Cd2Zn2S3Se (Pmm2, #25) by PBEsol (remark: doubtful) -> static permittivity 10.0